Calculated properties

| Formula | Symmetry | System | Functional | Remark | Substitution energy [eV] |
|---|---|---|---|---|---|
| Sc2Se3 | R-3m | Br substituting for Se (6-fold site), 1 in 21 | DFT (r2SCAN) | doubtful: it includes the strain energy of another functional's geometry | 1.14 |
| Ga3AlBAs5 | Imm2 | Be substituting for Al, 1 in 5 | DFT (r2SCAN) | - | 0.88 |
| Sr2Cu3InSn4 | P-4m2 | Zn substituting for Cu (5-fold site), 1 in 12 | DFT (PBEsol) | - | 0.03 |
| TaNbMo2 | P4/mmm | W-for-Ta substitution (WTa), 1 of 8 replaced | DFT (r2SCAN) | - | 0.20 |
| In3Al5P8 | R3m | S substituting for P (site 1 of 8), 1 in 24 | mBEEF | doubtful: it includes the strain energy of another functional's geometry | 0.59 |
| PbCd3S4 | Cm | Se-for-S substitution (SeS) (next to 3 Cd), 1 of 16 replaced | hybrid DFT (HSE06) | doubtful: it includes the strain energy of another functional's geometry | 0.14 |
| In4Al4As5Sb3 | Cm | S-for-As substitution (SAs) (site 3 of 5), 1 of 10 replaced | DFT (LDA) | doubtful: it includes the strain energy of another functional's geometry | -0.37 |
| δ-Al3Ni2 | P-3m1 | Ru-for-Ni substitution (RuNi), 1 of 12 replaced | hybrid DFT (HSE06) | - | 0.42 |
| cubic STO | - | As-for-O substitution (AsO), 1 of 24 replaced | hybrid DFT (HSE06) | doubtful: it includes the strain energy of another functional's geometry | 9.63 |
| InGaN2 | Pc | As-for-N substitution (AsN) (site 3 of 4), 1 of 16 replaced | TM | doubtful: it includes the strain energy of another functional's geometry | 1.46 |
| trinickel silicide (Ni3Si) | Pm-3m | Fe-for-Si substitution (FeSi), 1 of 8 replaced | MACE-MPA-0 (machine-learned potential) | - | 1.67 |
| K6CuSi2O8 | P-1 | P substituting for O (site 4 of 4), 1 in 16 | r²SCAN+D4 | doubtful: it includes the strain energy of another functional's geometry | 5.65 |
| La7Bi3N2 | I4/mmm | Fe-for-Bi substitution (FeBi) (9-fold site), 1 of 6 replaced | PET-OMat-S (machine-learned potential) | - | 3.48 |
| 4Ha-niobium diselenide | - | Hf-for-Nb substitution (HfNb) (site 3 of 3), 1 of 12 replaced | rVV10 | - | -0.55 |
| Cs2Li3GaO4 | Ibam | Mn-for-Li substitution (MnLi) (site 2 of 2), 1 of 12 replaced | r²SCAN+rVV10 | - | 3.28 |
| Pt2AgSe4 | P2/m | Br-for-Se substitution (BrSe) (next to 1 Ag and 3 Pt), 1 of 16 replaced | MACE-MPA-0 (machine-learned potential) | - | 0.53 |
| molybdenum(VI) oxide-II | P21/m | Bi-for-Mo substitution (BiMo), 1 of 8 replaced | rVV10 | - | 7.68 |
| Hf3TiSe4Te4 | P3m1 | Sc-for-Hf substitution (ScHf) (next to 3 Se and 3 Te), 1 of 9 replaced | r²SCAN+D3(BJ) | - | -0.52 |
| Cd3PI3 | Pm | As-for-P substitution (AsP), 1 of 4 replaced | PBEsol+D3(BJ) | doubtful: it includes the strain energy of another functional's geometry | 0.08 |
| MoAl4 | Cm | Mg-for-Mo substitution (MgMo) (10-fold site), 1 of 6 replaced | DFT (PBEsol) | - | 2.10 |
| Sc4RhPdGa2 | R-3m | Nb substituting for Sc (next to 4 Ga, 3 Pd and 1 Rh), 1 in 16 | DFT (r2SCAN) | - | 1.30 |
| LaTiNbO6 | C2 | N-for-O substitution (NO) (site 2 of 6), 1 of 24 replaced | AM05 | doubtful: it includes the strain energy of another functional's geometry | 5.28 |
| Sc4InGaN2 | P-6m2 | S-for-N substitution (SN), 1 of 8 replaced | MACE-MPA-0 (machine-learned potential) | - | 0.85 |
| MgRhSb | F-43m | In-for-Mg substitution (InMg), 1 of 8 replaced | DFT (PBEsol) | - | 0.40 |
| MnFeBr4 | R-3m | S-for-Br substitution (SBr) (next to 3 Mn), 1 of 16 replaced | r²SCAN+rVV10 | doubtful: the cells may be in different spin or electronic states, so their differences needn't come from the stated change | 1.22 |
| GeCu2O4 | C2/c | S-for-O substitution (SO), 1 of 16 replaced | hybrid DFT (HSE06) | doubtful: it includes the strain energy of another functional's geometry | 2.79 |
| Nb5Te4 | I4/m | Bi substituting for Nb (12-fold site), 1 in 15 | r²SCAN-L | doubtful: it includes the strain energy of another functional's geometry | 1.89 |
| H-type lanthanum disilicate | - | Y-for-La substitution (YLa) (site 1 of 4), 1 of 8 replaced | MACE-MPA-0 (machine-learned potential) | - | 0.54 |
| hexagonal yttrium indium oxide | P63cm | Pb-for-In substitution (PbIn), 1 of 6 replaced | DFT (r2SCAN) | - | 2.68 |
| chalcopyrite copper gallium diselenide | I-42d | S-for-Se substitution (SSe), 1 of 16 replaced | DFT (PBEsol) | - | -0.29 |
| wurtzite gallium arsenide | P63mc | S-for-As substitution (SAs), 1 of 24 replaced | DFT (r2SCAN) | doubtful | 0.43 |
| Ga6P2As3Sb | Pmm2 | Cd-for-Ga substitution (CdGa) (site 1 of 4), 1 of 12 replaced | hybrid DFT (HSE06) | doubtful: it includes the strain energy of another functional's geometry | 1.38 |